At the DFT-PBEsol level, W$_{2}$Ru$_{7}$Ni intermetallic (space group P3m1) shows an electronic density of states near the Fermi level (within about 0.2 eV) of 0.901 states/eV per atom. At the PET-OMat-S (machine-learned potential) level, Cr4TiC5 (space group R-3m) shows a bulk modulus B of 267 GPa. At the DFT-PBEsol level, LiHS (space group Pmc2$_{1}$) shows a static relative permittivity of 5. According to MACE-MPA-0 (machine-learned potential), the hafnium niobium nickel germanide Hf$_{2}$NbNi$_{4}$Ge$_{4}$ (space group Immm) has a formation energy from the elements of -0.6 eV per atom.